Simulation summary

Crystal	Symmetry	Functional	Remark	Formation energy [eV atom⁻¹]
Ni2PdW	I-4m2, #119	MACE-MPA-0 (machine-learned potential)	-	-0.02
Ga7PSb6	I-4m2	SevenNet-0 (machine-learned potential)	-	-0.15
CsKH4N2	Pm	PBEsol	-	-0.38
SnAgPd2	Fm-3m, #225	AM05	doubtful: it includes the strain energy of another functional's geometry	-0.43
BiBaRb	P6_3/mmc, #194	AM05	-	-0.81
InNaRbKF6	F-43m, #216	PET-MAD-S 1.6 (machine-learned potential)	-	-3.03
AlZnSbTe	R3m, #160	LAK	doubtful: it includes the strain energy of another functional's geometry	-0.41
PtCo5	Cmmm, #65	PBEsol	-	-0.02
GaAl4N5	R3m	WC	doubtful: it includes the strain energy of another functional's geometry	-1.45
AlPSiSe	P3m1, #156	RPA@r2SCAN	-	-0.53
Ga2AlP2As	Imm2	HSE06	doubtful: it includes the strain energy of another functional's geometry	-0.56
LaYNi8Ge2	Immm	PBEsol	-	-0.51
PtIrGe4	P4/mmm, #123	BLYP	doubtful: it includes the strain energy of another functional's geometry	-0.15
CuAl2Ta	P4/mmm, #123	HSE06	doubtful: it includes the strain energy of another functional's geometry	-0.30
InZnTi4N2	P-6m2, #187	PET-MAD-S 1.6 (machine-learned potential)	-	-1.21
LuRb3Cl6	R-3, #148	PBEsol	-	-2.17
RuScBa2O6	Fm-3m, #225	HSE06	not the ground state	-2.58
ordered Mg0.5Hg0.5S	R-3m, #166	LDA	doubtful: it includes the strain energy of another functional's geometry	-0.82
Al2Ga4P3As3	P-4m2, #115	PBEsol	-	-0.40
ordered Ge0.5Si1.5C3	Cm, #8	PBEsol	-	0.50
Rh3W	P6_3/mmc, #194	BEEF-vdW	-	-0.26
Na2TeI6	P-31m, #162	rVV10	-	-0.97
Zr2VCN2	Imm2, #44	TM	-	-1.29
YSc2Al2N5	Cm	PBEsol	-	-1.57